| formula | symmetry | system | theory | remark | result | experimental value |
|---|---|---|---|---|---|---|
| zinc-blende cadmium telluride | F-43m, #216 | Hf_Cd center, 1 in 16 | DFT-LDA | doubtful | energy of substitution 1.67 eV | - |
| manganese gallate (010) | C2/m, #12 | 6.0 Å film | HSE06 hybrid DFT | not the ground state | average distance from each atom to its closest neighbor 1.866 Å; vertical distance between the film's topmost and bottommost nuclei 5.145 Å; smallest interatomic separation 1.774 Å | - |
| Y₂NbVSe₈ | I-4, #82 | - | PET-OMAD-S (machine-learned potential) | doubtful: the cell and its end members may not have kept one structure | enthalpy of mixing ΔH_mix from the I41/a end members YVSe₄ and YNbSe₄ 2.819 meV per atom | - |
| NiAg₂Al₅ | R3m, #160 | - | HSE06 hybrid DFT | - | computed electronic band gap 0.00 eV | - |
| MgLa₂FeO₆ | R-3, #148 | - | DFT (PBEsol) | - | density of electronic states g(E) within roughly 0.4 eV on either side of the Fermi level 0.362 states/eV per atom; spin polarization near EF -99.87 %; highest spin magnetic moment among all atomic sites 1.609 Bohr magnetons | - |
| Fr₂HCl | R-3m, #166 | Va_Fr⁰ center, 28-atom cell | SOGGA | - | computed max. energy gap near EF 2.795 eV; computed energy gap between occupied and unoccupied states 0.000 eV | - |
| ZrSnS₃Se | Cm, #8 | - | DFT-LDA | doubtful: it includes the strain energy of another functional's geometry | E_f -0.97 eV/atom | - |
| Sc₂Co₃Ga (10-10) | P6₃/mmc, #194 | 4.3 Å film | HISS | doubtful: it includes the strain energy of another functional's geometry | specific surface energy 1.48 J m-2 | - |
| zirconium diselenide | R-3m, #166 | 2D slab, 2 layers | TASK | - | mh* (harmonic average over directions) 0.228 m_e | - |
| CrB-type yttrium monosilicide | - | - | HSE06 hybrid DFT | doubtful: it includes the strain energy of another functional's geometry | E_f -0.94 eV/atom | formation enthalpy = -0.698 eV/atom (298 K) |
| Rb₂NaAlH₆ | Fm-3m, #225 | Va_Na⁰ center, 40-atom cell | mTASK | - | computed max. energy gap near EF 7.536 eV; computed energy gap between occupied and unoccupied states 0.000 eV | - |
| Ta₃Nb₂C₅ (010) | Immm, #71 | 8.9 Å film | HSE06 hybrid DFT | - | density of electronic states g(E) within roughly 0.2 eV on either side of the Fermi level 0.226 states/eV per atom | - |
| Zr₁₀Ga₆N | P-31m, #162 | - | HSE12s | - | density of electronic states g(E) within roughly 0.4 eV on either side of the Fermi level 0.635 states/eV per atom | - |
| CdHg₄SSe₄ (010) | Imm2, #44 | 4.3 Å film | r2SCAN meta-GGA | - | specific surface energy 0.19 J m-2 | - |
| Pd₅SnSe₂ | I4/mmm, #139 | 2D slab, 2 layers | HSE06+D3(BJ) | - | computed electronic band gap 0.00 eV | - |
| PdNiP | P4/nmm, #129 | - | HSE06 hybrid DFT | - | density of electronic states g(E) within roughly 0.2 eV on either side of the Fermi level 0.490 states/eV per atom | - |